TiRh4Zn3 (space group P4/mmm)
functional: r2SCAN meta-GGA
minimum Rh–Zn interatomic distance: 2.60 Å
minimum Ti–Rh interatomic distance: 2.61 Å